Computed values

| Crystal | Space group | System | Theory | Result |
|---|---|---|---|---|
| tetragonal BeCa<sub>2</sub>N<sub>2</sub> | I4/mmm, #139 | O<sub>N</sub>, 1-in-10 replacement | DFT (PBEsol) | substitutional energy -2.56 eV |
| rhombohedral Cl<sub>3</sub>RbSn | R-3, #148 | neutral Sn<sub>Cl</sub>, 30-atom supercell | DFT (r2SCAN) | net spin magnetic moment per cell 1 μB; highest spin magnetic moment among all atomic sites 0.316 μB |
| orthorhombic Ba<sub>2</sub>O<sub>4</sub>PbSr | Cmmm, #65 | - | hybrid DFT (HSE06) | B<sub>0</sub> 84 GPa |
| tetragonal Mn<sub>4</sub>N<sub>3</sub> | I4/mmm, #139 | Cu<sub>Mn</sub> (5-fold site), 1-in-20 replacement | hybrid DFT (HSE06) | net spin magnetic moment per cell 2.804 μB; highest spin magnetic moment among all atomic sites 3.757 μB |